Calculated properties

Crystal, Space group, System, Method, Remark, Result, experiment
lithium uranium oxide Li4UO5, "I4/m, No. 87", "(110) surface, 18.9 Å thick film", DFT-r2SCAN, -, IP 5.68 eV, -
W2MoVSe8, Pmm2, "neutral W vacancy (site 2 of 2), 24-atom cell, from the pure elements", PET-OMat-S (machine-learned potential), doubtful: it includes the strain energy of another functional's geometry, formation energy E_f 4.33 eV, -
R-phase BiFeO3, -, "Mn dopant on a Bi site (Mn(Bi)), 1/6 substitution", DFT-r2SCAN, -, calculated largest energy gap near the Fermi level 0.848 eV; calculated highest occupied to lowest unoccupied eigenvalue gap 0.000 eV, -
PtAuAl4, P4/mmm, "neutral Au vacancy, 24-atom cell, from the pure elements", SCAN, doubtful: it includes the strain energy of another functional's geometry, formation energy E_f 3.86 eV, -
Pt2SSe3, "Pm, No. 6", "atomically thin sheet, layer number N = 1", DFT (LDA), doubtful, electron affinity χ 4.71 eV, -
MgPb2SSe2, Imm2, "(010) surface, 11.8 Å film", DFT-HSE06, -, average nearest-neighbor distance 2.707 angstrom; z_max − z_min of the slab's atomic positions 9.356 angstrom; smallest interatomic separation 2.619 angstrom, -
Pb3SSe2 (010) surface, "P2_1/m, No. 11", 4.3 Å thick film, DFT-HSE06, -, average nearest-neighbor distance 2.765 angstrom; z_max − z_min of the slab's atomic positions 2.112 angstrom; smallest interatomic separation 2.704 angstrom, -
GeCSi6, "Cmm2, No. 35", -, DFT-r2SCAN, doubtful: the cell and its end members may not have kept one structure, energy relative to the composition-weighted average of GeSi3 and CSi3 in their Cmme forms -89.63 meV atom⁻¹, -
eta-Ti3Cu3O, -, "Fe dopant on a Cu site (Fe(Cu)) (6-fold site), 1/12 substitution", DFT-HSE06, -, D(E) averaged from about 0.4 eV below to about 0.4 eV above E_F 0.407 states/eV per atom; spin polarization around the Fermi energy -0.46 %; net spin magnetization integrated over the cell 3.819 μB; largest atomic spin magnetic moment 3.371 μB, -
intermetallic AuCu6Sn5, "P-6m2, No. 187", "neutral interstitial Sn (Sn(i)), 36-atom supercell", DFT-r2SCAN, -, D(E) averaged from about 0.4 eV below to about 0.4 eV above E_F 0.317 states/eV per atom, -
intermetallic ScPd4ZnGa2, "Immm, No. 71", -, MACE-MPA-0 (machine-learned potential), doubtful: it relaxed to a cell whose proportions differ from the given one's by over 8%, volume per atom 15.5 A^3/atom, -
AgRa2ReS4O2, "I4/mmm, No. 139", -, PET-MAD-S 1.6 (machine-learned potential), doubtful: the cell and its end members may not have kept one structure, energy relative to the composition-weighted average of AgRa2ReO6 and AgRa2ReS6 in their Fm-3m forms -45.71 meV atom⁻¹, -
molybdenum nitride MoN, "P3m1, No. 156", "Co dopant on a Mo site (Co(Mo)), 1/18 substitution", DFT-r2SCAN, -, unit-cell parameter a 2.854 angstrom; lattice parameter c 2.843 angstrom; average of the 6 shortest interatomic distances from the doping site 2.237 angstrom; volumetric strain based on volume per atom -0.474 %, -
indium aluminum oxide InAlO3, "R3, No. 146", "neutral Al vacancy (V(Al)) (site 1 of 2), 40-atom supercell", r2SCAN-L, -, net spin magnetization integrated over the cell 3 μB; largest atomic spin magnetic moment 0.476 μB, -
thallium manganese vanadium chloride TlMnVCl6, "P312, No. 149", -, DFT-PBEsol, -, E_f -1.15 eV per atom, -
perovskite SrSnO3, "Pnma, No. 62", "Nb dopant on a Sn site (Nb(Sn)), 1/8 substitution", DFT-PBEsol, -, calculated largest energy gap near the Fermi level 2.241 eV; calculated highest occupied to lowest unoccupied eigenvalue gap 0.000 eV, "undoped SrSnO3 (orthorhombic, Pnma): optical gap = 3.88 eV (powder, UV-Vis reflectance)"
YScAs2O8, "I-4m2, No. 119", "neutral As on the Sc site (As(Sc)), 48-atom cell, μ_i = μ_i(pure element)", MACE-MPA-0+D3(BJ) (machine-learned potential), -, formation energy E_f 7.77 eV, -
TaNbO4F2, "Imm2, No. 44", -, DFT-r2SCAN, -, volume per atom 15.2 A^3/atom, -
indium gallium arsenide InGaAs2, "R-3m, No. 166", "Si dopant on a Ga site (Si(Ga)), 1/7 substitution", DFT-r2SCAN, -, substitution energy 0.37 eV, -
cobalt aluminum germanide CoAlGe, "P4/nmm, No. 129", -, DFT-r2SCAN, -, unit-cell parameter a 3.986 angstrom; lattice parameter c 5.497 angstrom; density 6.029 g/cm3; average nearest-neighbor distance 2.406 angstrom; average distance between Al and its 4 nearest neighbours 2.471 angstrom, -
A15 W3Si, -, "Ge dopant on a Si site (Ge(Si)), doped with 25% germanium", DFT-r2SCAN, -, D(E) averaged from about 0.4 eV below to about 0.4 eV above E_F 0.414 states/eV per atom, -
intermetallic Ta4PdIr11, "Ama2, No. 40", large pair separation, DFT-PBEsol, doubtful, pair interaction energy (negative = attractive) 0.031 eV, -
strontium tin oxide Sr2SnO4, "Cmce, No. 64", "vanadium dopant on a Sn site, 1/4 substitution", DFT-r2SCAN, -, calculated highest occupied to lowest unoccupied eigenvalue gap 0.940 eV, -
SnGe4Te5 (010) surface, "Cm, No. 8", 6.3 Å thick film, HSE06@PBE, -, calculated band-gap energy 0.65 eV, -
intermetallic Ta2WAl (110) surface, "P4/mmm, No. 123", 7.0 Å thick film, vdW-DF3-opt2, doubtful: it includes the strain energy of another functional's geometry, specific surface energy 2.44 J/m², -
stannite Cu2CdGeS4, -, -, SCAN+rVV10, -, direction-averaged hole mass m_h (harmonic mean) 0.325 m₀; median photon energy hν for optical transitions 4.645 eV, -
CuAl2-type Fe2B, -, "Au dopant on a Fe site (Au(Fe)), 1/16 substitution", DFT-r2SCAN, -, D(E) averaged from about 0.4 eV below to about 0.4 eV above E_F 0.429 states/eV per atom; spin polarization around the Fermi energy -42.93 %; net spin magnetization integrated over the cell 34.97 μB; largest atomic spin magnetic moment 2.630 μB, -
titanium tantalum aluminum carbide Ti2TaAlC2, "P-3m1, No. 164", "N dopant on a C site (N(C)) (next to 3 Ta and 3 Ti), 1/16 substitution", DFT-PBEsol, doubtful, substitution energy -1.41 eV, -
zirconium rhodium antimonide Zr6RhSb2, "P31m, No. 157", "Pb dopant on a Sb site (Pb(Sb)), 1/6 substitution", DFT-r2SCAN, -, D(E) averaged from about 0.4 eV below to about 0.4 eV above E_F 0.800 states/eV per atom, -
Hf3VC4, Pm-3m, "Ti substituting for Hf, 1 in 12", DFT-r2SCAN, -, unit-cell parameter a 4.520 angstrom; average of the 6 shortest interatomic distances from the doping site 2.219 angstrom; volumetric strain based on volume per atom -1.276 %, -
HfTaSSe3, "Pm, No. 6", "atomically thin sheet, layer number N = 1", r2SCAN+D3(BJ), -, D(E) averaged from about 0.2 eV below to about 0.2 eV above E_F 0.347 states/eV per atom, -
YAsS4, "P-1, No. 2", "atomically thin sheet, layer number N = 1", r2SCAN+D3(BJ), -, calculated minimum direct energy gap 2.139 eV, -